Computed values

| Crystal | Symmetry | Case | Method | γ_surf [J/m^2] |
|---|---|---|---|---|
| CuAl (10-10) surface | R-3m, #166 | 6.4 Å thick layer | DFT (PBEsol) | 1.14 |